Simulation summary

Task: estimate the HSE06-D3//r²SCAN+rVV10 result for W(CO)6/wz-ZnO(10-10) (clean) (molecularly adsorbed at 0.75 per nm²) (remark: not checked against measurements).
Answer: adsorption energy (negative if bound) -1.56 eV

Task: estimate the RPBE//rev-vdW-DF2 result for Al(CH3CH(CH2)CH3)3 adsorbed on Al/Ni-terminated NiAl(110) precovered with 1.8 CH2CHCH2 per nm² (A = 1.64 nm²) (remark: the same calculation in rev-vdW-DF2 missed its lab check on clean surfaces).
Answer: adsorption energy E_ads (negative = bound) 0.71 eV

Task: estimate the rev-vdW-DF2 result for MoF5 adsorbed on Mo(110) already carrying 14.3 Zn adatoms per square nanometre (A = 1.12 nm²) (remark: this method missed its lab check on clean surfaces).
Answer: adsorption energy E_ads (negative = bound) -1.21 eV

Q: What does HSE06-D3//r²SCAN+rVV10 give for HCOOH adsorbed on GaN(0001) with NH2 on 3/4 of the top Ga atoms and NH3 on the remaining 1/4 (molecularly adsorbed at 0.95 per nm²) (remark: not checked against measurements; the slab has an unscreened polarization field; at best metastable, as a reacted form is lower in r2SCAN+rVV10)?
A: The adsorption energy (negative if bound) is -0.60 eV.

Task: estimate the r²SCAN+rVV10//rev-vdW-DF2 result for C2H2 adsorbed on Co/Si-terminated CoSi2(110) (remark: the same calculation in rev-vdW-DF2 missed its lab check).
Answer: adsorption energy E_ads (negative = bound) -3.03 eV and E_form using CH4 gas and H2 gas as references 1.88 eV

Task: estimate the rev-vdW-DF2 result for RhH(PF3)4 adsorbed on Rh(111) precovered with 7.6 H per nm² (1.57 nm² cell) (remark: this method missed its lab check on clean surfaces).
Answer: adsorption energy E_ads (negative = bound) -1.49 eV

Q: What does optB88-vdW//rev-vdW-DF2 give for N2O adsorbed on Ru(0001) already carrying 9.8 O adatoms per square nanometre (A = 1.02 nm²) (remark: the same calculation in rev-vdW-DF2 missed its lab check on clean surfaces)?
A: The adsorption energy E_ads (negative = bound) is -0.73 eV.

Task: estimate the optB88-vdW//rev-vdW-DF2 result for HCOOH adsorbed on Ir(211) precovered with 1.6 hfac per nm² (1.82 nm² cell, hfac: hexafluoroacetylacetonate) (remark: the same calculation in rev-vdW-DF2 missed its lab check on clean surfaces).
Answer: adsorption energy E_ads (negative = bound) -1.45 eV